{"formula": "Ba1 Cu2 S1 Se1", "sg": "No. 129", "xc": "r2SCAN", "calculated band gap [eV]": 0.62}
{"formula": "Ag1 Br6 Cs2 Sb1", "sg": "No. 164", "xc": "HSE06", "calculated band gap [eV]": 3.00, "expt.": "Ag1 Br6 Cs2 Sb1 (double perovskite, Fm-3m): band gap = 1.64 eV (indirect)"}
{"formula": "Cs1 Mg1 Sb1", "sg": "No. 194", "xc": "DD-RSH-CAM with spin-orbit coupling", "calculated band gap [eV]": 1.60}
{"formula": "Sc1 Zr1", "sg": "No. 187", "xc": "r2SCAN", "calculated band gap [eV]": 0.00}